{"compound": "Ta3ReS6Se2", "space_group": "Cm", "system": "Sb_Se center, 1 in 4", "method": "vdW-DF-cx", "DOS near EF (about ±0.4 eV) [states/eV per atom]": 0.331}